We ran HSE on CdCaGe2N4 (I-4) and found that its formation energy is -0.32 eV per atom.
When BaCuScS3 (Cmcm) is calculated with an optimally tuned hybrid (PBE-based), the tuned share of exact exchange at short range is 29.7 % and the spread of the Wannier function that it's tuned on is 2.41 Å².
When YLi2F5 (Pmmn) is calculated with DFT-LDA, the density is 3.65 g/cm³.
We ran HSE on Cd3NaCsO4 (Cm) and found that its calculated band gap is 1.98 eV.
We ran at 0 K, r2SCAN on Pb3TlRb2F9 (P3c1) and found that its largest clamped Pockels coefficient r is 7.60 pm/V, its clamped n³r in the best direction is 37.1 pm/V and its largest clamped n³r over the permittivity along the field is 2.74 pm/V.
When Si2As6O7 (R-3) is calculated with an independent-particle absorption spectrum (r2SCAN, shifted to HSE06's gap), the birefringence at 589 nm is 0.376, the refractive index at 589 nm is 2.10 and the calculated height of the onset of absorption above the band gap is 0.18 eV.
When Na3H2 (Pm-3m) is calculated with r²SCAN, the volume is 19.7 Å³ per atom.
When NbZrYH3 (P4/nmm) is calculated with isotropic Eliashberg theory in r2SCAN, the superconducting temperature by isotropic Eliashberg theory is 3.6 K.
We ran HSE on B-Nb2O5 (C2/c) and found that its electronic permittivity is 5.09, its lowest optical vibration at Γ is 101 cm⁻¹ and its highest vibration at Γ, with the longitudinal shift is 1005 cm⁻¹.
When PtS2 (Pnnm) is calculated with r²SCAN, the formation energy is -0.20 eV per atom. In the lab, PtS2 (P-3m1) shows a formation enthalpy of -26 kcal/mol, or -0.376 eV/atom (298 K).
When Hf3Si2 (P4/mbm) is calculated with r²SCAN, the net magnetic moment is 0.00 μB per atom.
When Bi2Pd2Ba3S (P63/mmc) is calculated with GGA-PBEsol, the density is 7.19 g/cm³ and the states at Fermi level is 0.58 per eV per atom.